{"compound": "GaInO₃ II", "method": "r²SCAN+rVV10, averaged at 300 K", "average hole effective mass [m_0]": 2.61}
{"compound": "tetragonal In₂TeS₂", "space_group": "I4₁md", "method": "r²SCAN+rVV10, without spin-orbit coupling, averaged at 300 K, over all directions", "average hole effective mass [m_0]": 3.70}
{"compound": "trigonal Cu₂BaGeS₄", "space_group": "P3₁21", "method": "r²SCAN, averaged at 300 K, over all directions", "average hole effective mass [m_0]": 1.24}
{"compound": "perovskite neodymium chromite", "method": "r²SCAN+U+rVV10, without spin-orbit coupling, averaged at 300 K, over all directions", "average hole effective mass [m_0]": 3.97}
{"compound": "GeSiS4", "space_group": "I-4", "method": "r²SCAN, averaged at 300 K, over all directions", "average hole effective mass [m_0]": 1.57}
{"compound": "tetragonal Ga₂Sr₃O₆", "space_group": "I4/mmm", "method": "r²SCAN+rVV10, averaged at 300 K", "average hole effective mass [m_0]": 1.23}
{"compound": "rhombohedral cadmium titanate", "method": "r²SCAN, averaged at 300 K, over all directions", "average hole effective mass [m_0]": 2.07}
{"compound": "Sr3CdS4", "space_group": "P-43m", "method": "r²SCAN, averaged at 300 K, over all directions", "average hole effective mass [m_0]": 10.44}
{"compound": "cubic ZnCd₃Se₄", "space_group": "P4̄3m", "method": "r²SCAN, averaged at 300 K, over all directions", "average hole effective mass [m_0]": 0.82}
{"compound": "Aurivillius-phase strontium bismuth tantalate", "space_group": "Cmc2₁", "method": "r²SCAN+rVV10, without spin-orbit coupling, averaged at 300 K, over all directions", "average hole effective mass [m_0]": 3.26}
{"compound": "orthorhombic tin tungstate", "space_group": "Pnna", "method": "r²SCAN+rVV10, averaged at 300 K", "average hole effective mass [m_0]": 2.26}
{"compound": "orthorhombic SnGeS₂", "space_group": "Pmc2₁", "method": "r²SCAN, without spin-orbit coupling, averaged at 300 K, over all directions", "average hole effective mass [m_0]": 0.46}
{"compound": "zircon-type ScVO4", "space_group": "I41/amd", "method": "r²SCAN+rVV10, averaged at 300 K", "average hole effective mass [m_0]": 3.55}
{"compound": "trigonal Zn₄MgS₅", "space_group": "P3m1", "method": "r²SCAN, averaged at 300 K, over all directions", "average hole effective mass [m_0]": 1.40}
{"compound": "rhombohedral Cr₂PbTl₂O₈", "space_group": "R3̄m", "method": "r²SCAN+rVV10, without spin-orbit coupling, averaged at 300 K, over all directions", "average hole effective mass [m_0]": 1.92}
{"compound": "Sm4O4Se3", "space_group": "Amm2", "method": "r²SCAN+rVV10, without spin-orbit coupling, averaged at 300 K, over all directions", "average hole effective mass [m_0]": 0.49}
{"compound": "LiN3", "space_group": "C2/m", "method": "r²SCAN+rVV10, without spin-orbit coupling, averaged at 300 K, over all directions", "average hole effective mass [m_0]": 1.95}
{"compound": "perovskite strontium hafnium sulfide", "method": "r²SCAN, averaged at 300 K, over all directions", "average hole effective mass [m_0]": 0.68}
{"compound": "wolframite indium tantalate", "space_group": "P2/c", "method": "r²SCAN+rVV10, averaged at 300 K", "average hole effective mass [m_0]": 2.85}
{"compound": "monoclinic Ca₂Ge₃O₈", "space_group": "C2/m", "method": "r²SCAN, averaged at 300 K, over all directions", "average hole effective mass [m_0]": 4.21}
{"compound": "monoclinic lanthanum tantalate", "method": "r²SCAN+rVV10, averaged at 300 K", "average hole effective mass [m_0]": 3.19}
{"compound": "GaCrTeO6", "space_group": "P42nm", "method": "r²SCAN+rVV10, without spin-orbit coupling, averaged at 300 K, over all directions", "average hole effective mass [m_0]": 5.83}
{"compound": "Cs2SiF6", "space_group": "Fm-3m", "method": "r²SCAN+rVV10, averaged at 300 K", "remark": "or more", "average hole effective mass [m_0]": 50.00}
{"compound": "monoclinic Ni₄Li₃SbO₈", "space_group": "C2/m", "method": "r²SCAN+rVV10, without spin-orbit coupling, averaged at 300 K, over all directions", "average hole effective mass [m_0]": 1.97}